Calculated properties

formula; space group; case; method; result
LaCu₂Ni₃; P6/mmm, #191; -; HSE06 hybrid DFT; mean density of states in a window of roughly ±0.2 eV centred on EF 0.333 states/eV per atom
Ba₂Al₇Sn; P-4m2, #115; on the lattice of Ba2Al7Ge; r2SCAN meta-GGA; mean density of states in a window of roughly ±0.2 eV centred on EF 0.220 states/eV per atom
Hf₃Sn; Pm-3n, #223; -; DFT (PBEsol); "mean density of states in a window of roughly ±0.2 eV centred on EF 1.212 states/eV per atom; isotropic shear modulus μ (Hill approximation) 42.16 GPa; Young's modulus (Voigt–Reuss–Hill average) 113.1 GPa; C11 232.0 GPa; C12 61.74 GPa; C44 25.23 GPa"
Sr₂RuHgO₆; C2/m, #12; on the lattice of Sr2RuZnO6; BLYP+U; "mean density of states in a window of roughly ±0.2 eV centred on EF 0.425 states/eV per atom; degree of spin polarisation around EF 94.27 %; largest on-site spin moment 1.271 Bohr magnetons"